SnO2 (P42/mnm) with I on 2.08% of the O sites (1.1×10²¹ cm⁻³), periodic array of neutral dopants, at the undoped r2SCAN lattice, site symmetry m, no spin-orbit coupling / TASK on r²SCAN geometries (remark: not checked against measurements; another form is close in energy, and other methods may prefer it) / EV(doped) − EV(undoped) with the host cores aligned -0.135 eV / spectral weight retained by the valence band edge 65 % / I-projected weight of the valence-band edge 6.9 % / shift of the conduction band minimum on doping, referenced to the host atomic cores -0.012 eV / retained spectral weight at the conduction band minimum (CBM) 96 % / I contribution to the conduction band minimum 2.1 %
ZnO (space group P63mc) doped with 2.6×10²¹ cm⁻³ Pb (6.25% of the Zn sublattice), non-SOC calculation, ordered array of neutral impurities, host at its undoped r2SCAN lattice constants / r²SCAN (remark: not checked against measurements) / EV(doped) − EV(undoped) with the host cores aligned 0.069 eV / spectral weight retained by the valence band edge 77 % / Pb-projected weight of the valence-band edge 0.1 %
α-Ga2O3 (R-3c) with Mo on 3.12% of the Ga sites (1.3×10²¹ cm⁻³), periodic array of neutral dopants, at the undoped r2SCAN lattice, no spin-orbit coupling / LAK on r²SCAN geometries (remark: not checked against measurements) / EV(doped) − EV(undoped) with the host cores aligned -0.032 eV / spectral weight retained by the valence band edge 96 % / Mo-projected weight of the valence-band edge 0.1 % / energy of the minority-spin valence band edge relative to the majority-spin edge 0.011 eV / shift of the conduction band minimum on doping, referenced to the host atomic cores 0.103 eV / retained spectral weight at the conduction band minimum (CBM) 97 %
substitutionally Re-doped HfS₂ (P-3m1, 2.08% of Hf sites, 3.1×10²⁰ cm⁻³), non-SOC calculation, bulk layered phase, ordered array of charge-neutral dopants, undoped lattice constants from r2SCAN+rVV10 / r²SCAN on r²SCAN+rVV10 geometries (remark: not checked against measurements) / EV(doped) − EV(undoped) with the host cores aligned 0.000 eV / spectral weight retained by the valence band edge 99 % / Re-projected weight of the valence-band edge 0.2 % / energy of the minority-spin valence band edge relative to the majority-spin edge 0.006 eV
sulfur-doped 2H-WSe₂ (P63/mmc) at a doping level of 3.2×10²⁰ atoms/cm³ (1% Se-site substitution), non-SOC calculation, bulk layered phase, ordered array of charge-neutral dopants, undoped lattice constants from r2SCAN+rVV10 / r²SCAN on r²SCAN+rVV10 geometries (remark: not checked against measurements) / EV(doped) − EV(undoped) with the host cores aligned 0.004 eV / spectral weight retained by the valence band edge 100 % / S-projected weight of the valence-band edge 0.4 % / shift of the conduction band minimum on doping, referenced to the host atomic cores 0.004 eV / retained spectral weight at the conduction band minimum (CBM) 100 % / S contribution to the conduction band minimum 0.2 %
AlSb (F-43m) with S on 6.25% of the Sb sites (1.1×10²¹ cm⁻³), periodic array of neutral dopants, at the undoped r2SCAN+rVV10 lattice, no spin-orbit coupling / r²SCAN (remark: not checked against measurements; its carriers are neither clearly free nor bound) / EV(doped) − EV(undoped) with the host cores aligned -0.098 eV / spectral weight retained by the valence band edge 90 % / S-projected weight of the valence-band edge 1.2 %
InAlP₂ (P-4m2) with a substitutional Zn concentration of 3.4×10²⁰/cm³ (3.12% of Al lattice sites), ordered-alloy model without spin-orbit coupling, periodic arrangement of neutral dopant atoms, undoped bulk r2SCAN cell dimensions / TASK on r²SCAN geometries (remark: not checked against measurements) / EV(doped) − EV(undoped) with the host cores aligned 0.063 eV / spectral weight retained by the valence band edge 94 % / Zn-projected weight of the valence-band edge 1.5 % / shift of the conduction band minimum on doping, referenced to the host atomic cores 0.034 eV / retained spectral weight at the conduction band minimum (CBM) 99 % / Zn contribution to the conduction band minimum 0.3 %
InN:Se (P6_3mc, N_Se = 4.5×10²⁰ cm⁻³, substitutional on 1.39% of the N sublattice), non-SOC calculation, ordered array of neutral impurities, host at its undoped r2SCAN lattice constants / r²SCAN (remark: not checked against measurements) / EV(doped) − EV(undoped) with the host cores aligned -0.019 eV / spectral weight retained by the valence band edge 99 % / Se-projected weight of the valence-band edge 0.4 %
La-doped cubic SrTiO₃ (Pm-3m) with 3.7% of the Sr sites substituted (6.2×10²⁰ cm⁻³), non-SOC calculation, ordered array of neutral impurities, host at its undoped r2SCAN lattice constants / LAK on r²SCAN geometries (remark: not checked against measurements; forms that distort the whole host were lower) / EV(doped) − EV(undoped) with the host cores aligned -0.036 eV / spectral weight retained by the valence band edge 100 % / La-projected weight of the valence-band edge 0.1 % / shift of the conduction band minimum on doping, referenced to the host atomic cores 0.035 eV / retained spectral weight at the conduction band minimum (CBM) 100 % / La contribution to the conduction band minimum 0.1 %
InSb (F-43m) with Se on 3.12% of the Sb sites (4.5×10²⁰ cm⁻³), periodic array of neutral dopants, at the undoped r2SCAN+rVV10 lattice, no spin-orbit coupling / LAK on r²SCAN geometries (remark: not checked against measurements) / EV(doped) − EV(undoped) with the host cores aligned -0.066 eV / spectral weight retained by the valence band edge 97 % / Se-projected weight of the valence-band edge 1.0 % / shift of the conduction band minimum on doping, referenced to the host atomic cores -0.180 eV / retained spectral weight at the conduction band minimum (CBM) 88 % / Se contribution to the conduction band minimum 2.1 %
cubic SrTiO₃ (Pm-3m) with a 12.5% Hf fraction on the Ti sublattice (2.1×10²¹ cm⁻³), non-SOC calculation, ordered array of neutral impurities, host at its undoped r2SCAN lattice constants / LAK on r²SCAN geometries (remark: not checked against measurements; forms that distort the whole host were lower) / EV(doped) − EV(undoped) with the host cores aligned -0.051 eV / spectral weight retained by the valence band edge 100 % / Hf-projected weight of the valence-band edge 0.0 % / shift of the conduction band minimum on doping, referenced to the host atomic cores 0.054 eV / retained spectral weight at the conduction band minimum (CBM) 71 % / Hf contribution to the conduction band minimum 0.4 %
zinc-blende SiC (3C, F-43m) with 3.12% Mn substitution on the C sublattice (1.5×10²¹ dopants/cm³), dopants neutral and periodically arranged, cell fixed at undoped r2SCAN, Wyckoff site symmetry m, no SOC / HSE06 on r²SCAN geometries (remark: not checked against measurements; another form is close in energy, and other methods may prefer it) / EV(doped) − EV(undoped) with the host cores aligned -0.190 eV / spectral weight retained by the valence band edge 58 % / Mn-projected weight of the valence-band edge 20 % / energy of the minority-spin valence band edge relative to the majority-spin edge -0.285 eV / shift of the conduction band minimum on doping, referenced to the host atomic cores 0.242 eV / retained spectral weight at the conduction band minimum (CBM) 75 %